Simulation summary

We ran r2SCAN meta-GGA on the 193Ir Mössbauer spectrum of YTi2CoIr [I4mm] and found that its quadrupolar splitting for Ir is -1.49 mm/s, its Ir-site Vzz is -9.66 ×10²¹ V/m² and its η of the EFG at Ir is 0.00.
When BiLaS3 [P2_1/m] is calculated with HSE06 with spin–orbit coupling, the electrical conductivity per relaxation time σ/τ of the undoped material in its most conductive direction at 600 K is 3.2e-05 ×10¹⁸ per Ω m s, the σ2/τ (undoped, 600 K) is 1.2e-05 ×10¹⁸ per Ω m s and the undoped conductivity-to-relaxation-time ratio in the third most conductive principal direction at 600 K is 7.1e-06 ×10¹⁸ per Ω m s.
When K2OsBr6 (potassium hexabromoosmate) [I4/mmm] is calculated with r2SCAN+rVV10, the absolute value of the nuclear quadrupole coupling constant of osmium is 690 MHz and the highest ν_NQR(Os) is 345 MHz.
When iron incorporated on the bismuth sublattice (Fe(Bi)) in monazite-type bismuth phosphate [P2_1/c] is calculated with r2SCAN with HSE06 band edges, the transition level ε(−1/−2) measured down from the CBM is 0.18 eV.
When AuCa3 [Cmcm] is calculated with r2SCAN meta-GGA, the Au-site Vzz is 10.8 ×10²¹ V/m², the η of the EFG at Au is 0.27, the absolute value of the nuclear quadrupole coupling constant of gold is 142 MHz and the highest ν_NQR(Au) is 72.1 MHz.
When δ-GeS2 [I41/acd] is calculated with r2SCAN+rVV10 and r2SCAN, the electron polaron mass is 0.81 m_0 and the polaron mass for holes is 3.3 m_0.
When ordered Hf0.5Zr1.5Co [Fmm2] is calculated with r2SCAN with spin–orbit coupling, the orbital moment μL of Co for b-axis magnetisation is 0.037 μB.
We ran r2SCAN+rVV10 with HSE06 band edges on Ca3BiN(100) grown on GeAsSe(001) (remark: this method missed its lab check) and found that its conduction band lineup (film measured from the substrate) is -0.04 eV.
We ran r2SCAN+rVV10 with HSE06 band edges on BaMg2Bi2(0001) grown on boron arsenide (110) (remark: this method missed its lab check) and found that its valence band lineup (film measured from the substrate) is 0.59 eV.
When Co3MnTi2 [P-3m1] is calculated with r2SCAN with spin–orbit coupling, the mL(Mn) with spins along the c direction is 0.014 μB and the orbital moment per Mn atom (M ∥ a) is 0.014 μB.
We ran r2SCAN meta-GGA on Pt5ZnGe [P4/mmm] and found that its Ge-site Vzz is 0.17 ×10²¹ V/m².
We ran r2SCAN+U on IrFe2Sr3O9 [P-3m1] and found that its Ir-site Vzz is 0.84 ×10²¹ V/m², its η of the EFG at Ir is 0.00, its absolute value of the nuclear quadrupole coupling constant of iridium is 16.5 MHz and its highest ν_NQR(Ir) is 8.25 MHz.
When In2AgAsS2 [I-4m2] is calculated with GW (G0W0 from HSE06), the calculated band-gap energy is 1.15 eV.
When Na2Se2 (sodium diselenide) [P6_3/mmc] is calculated with r2SCAN with spin–orbit coupling (remark: The undoped crystal's own electrons and holes change the coefficient by 10 μV/K or more up to 10¹⁸ per cm³ at 600 K and up to 10¹⁹ at 900 K, and the second set's often at heavier doping and lower temperature too. Those values, of which some even have their sign reversed, hang on the gap, and on giving electrons and holes the same relaxation time. r2SCAN usually makes a gap too narrow. HSE06 gives these bands a gap of 1.27 eV), the undoped thermopower at 900 K with ∇T along c is -232 uV/K.
We ran r2SCAN+rVV10 on BaSrPtGa [R3m] and found that its Pt-site Vzz is 27.8 ×10²¹ V/m² and its η of the EFG at Pt is 0.00.
We ran HSE06 with spin–orbit coupling on the interface of In0.125Al0.4375Ga0.4375N with InxAl1−xN (x = 0.1875) (substrate: GaN(0001)) (remark: this method failed a lab check: barrier for holes) and found that its valence band lineup (first layer measured from the second layer) is 0.160 eV.
When 3R-calcium digermanide is calculated with HSE06 with spin–orbit coupling, the intrinsic Seebeck coefficient at 300 K with DOS scattering is 18 uV/K, the intrinsic Seebeck coefficient at 600 K with DOS scattering is 56 uV/K and the intrinsic Seebeck coefficient at 900 K with DOS scattering is 68 uV/K.
We ran r2SCAN with spin–orbit coupling on CdAg4Ge2S7 [Cc] (remark: The undoped crystal's own electrons and holes change the coefficient by 10 μV/K or more up to 10¹⁸ per cm³ at 900 K, and the second set's often at heavier doping and lower temperature too. Those values hang on the gap, and on giving electrons and holes the same relaxation time. r2SCAN usually makes a gap too narrow. HSE06 gives these bands a gap of 1.85 eV) and found that its intrinsic Seebeck coefficient at 600 K with DOS scattering is -917 uV/K.
We ran r2SCAN meta-GGA on a Ti0.9B0.1O1.95/gallium nitride stack (remark: a learned potential made the glass) and found that its mass density of the insulator is 2.812 g/cm3 and its gate dielectric optical permittivity ε_opt is 3.910.
We ran r2SCAN meta-GGA on the 193Ir nuclear gamma resonance (NGR) spectrum of Al4Ir2RuLa [R-3m] and found that its quadrupolar splitting for Ir is -0.38 mm/s, its Ir-site Vzz is -2.46 ×10²¹ V/m² and its η of the EFG at Ir is 0.00.
When the 197Au nuclear gamma resonance (NGR) spectrum of cubic Laves phase Au2Na is calculated with r2SCAN meta-GGA, the quadrupolar splitting for Au is -3.18 mm/s, the Au-site Vzz is -30.0 ×10²¹ V/m² and the η of the EFG at Au is 0.00.
When Au2Cu3Mn [Fddd] is calculated with r2SCAN meta-GGA, the Au-site Vzz is -2.51 ×10²¹ V/m² and the η of the EFG at Au is 0.24.
We ran r2SCAN+rVV10 on CdCu2GeTe2Se2 [Fmm2] and found that its Ge rms displacement from equilibrium along a, ⟨u_a²⟩^(1/2), at 298 K is 0.105 angstrom, its rms vibrational amplitude of Ge in the b direction at 298 K is 0.101 angstrom, its Ge c-axis RMS displacement at 298 K is 0.097 angstrom, its Te rms displacement from equilibrium along a, ⟨u_a²⟩^(1/2), at 298 K is 0.116 angstrom, its rms vibrational amplitude of Te in the b direction at 298 K is 0.107 angstrom and its Te c-axis RMS displacement at 298 K is 0.108 angstrom.
When Co3TaTi2 [Imma] is calculated with r2SCAN meta-GGA, the spin-wave stiffness constant D is 679 meV Å² and the exchange stiffness coefficient is 12 pJ/m.